Computed values

crystal, space group, system, theory, half the trace of the surface stress tensor (tensile positive) [N/m]
β1-NiZn, P4/mmm, "(100) surface, ending in half a plane of Ni over Zn", r²SCAN, 1.7
EuAl2Ge, Pnma, "(001) surface, ending in Al over EuGe", r²SCAN, 1.2
GdRhSi, "Pnma, orthorhombic", "(101)-oriented surface, top layer Gd2Si, then Rh", r²SCAN, 1.6
La5Cu4As4O4Cl2, "I4/mmm, tetragonal", "(001)-oriented surface, top layer Cl, then La", r²SCAN, 1.3
TeSeO, P21/m, "(100) surface, ending in Se over O", r2SCAN+rVV10, 0.3
thallium antimony telluride, "R-3m, rhombohedral", "(10-11)-oriented surface, top layer half a layer of Tl, then Te", r2SCAN+rVV10, 0.0
La3Rh4Ga2Si2, "Immm, orthorhombic", "(010)-oriented surface, top layer La3Rh4Ga2Si2, then La3Rh4Ga2Si2", r²SCAN, 1.4
C7H12AgNO3S, "C2, monoclinic", "(100)-oriented surface, top layer H, then C, half a layer of H, Ag, S and H", r2SCAN+rVV10, 0.0
Ru7IrO16, "Immm, orthorhombic", "(010)-oriented surface, top layer 4 O, then Ru7IrO8", r²SCAN, 1.3
PdPt2F9, "C2, monoclinic", "(101)-oriented surface, top layer PtF2, then F", r²SCAN, 0.1
CaGa4, I4/mmm, "(101) surface, ending in half a plane of Ca over Ga", r²SCAN, 1.0
CePtZn, Pnma, "(001) surface, ending in Ce over Pt", r²SCAN, 1.2
Ni2NbAl, Fm-3m, "(100) surface, ending in half a plane of Ni over NbAl", r²SCAN, 2.6
Ni2Pt3Zn, "P4/mmm, tetragonal", "(100)-oriented surface, top layer half a layer of Ni2Zn, then 3 Pt", r²SCAN, 1.6
CaIr2B2, "Fddd, orthorhombic", "(010)-oriented surface, top layer B, then CaIr2", r²SCAN, 2.4
SiS2-type beryllium bromide, -, "(010)-oriented surface, top layer Br, then Be", r2SCAN+rVV10, 0.0
Zr6NiAl2, P-62m, "(10-10) surface, ending in Zr over Al", r²SCAN, 2.0
molybdenum diphosphide, "Cmc21, orthorhombic", "(100)-oriented surface, top layer half a layer of MoP2, then MoP2", r²SCAN, 1.6
La2Co3, Cmce, "(001) surface, ending in half a plane of Co over La", r²SCAN, 1.6
Y5AlTe4, "I4/m, tetragonal", "(001)-oriented surface, top layer Y5AlTe4, then Y5AlTe4", r2SCAN+rVV10, 1.2
BaPt2O6, P-31m, "(10-11) surface, ending in 2 O over Pt", r²SCAN, 0.5
VAuGa, "P4/nmm, tetragonal", "(001)-oriented surface, top layer Au, then Ga", r²SCAN, -0.7
SmFeSi, "P4/nmm, tetragonal", "(001)-oriented surface, top layer Sm, then Si", r²SCAN, 1.0
LaRhS3, "Pnma, orthorhombic", "(001)-oriented surface, top layer S, then La", r²SCAN, 0.6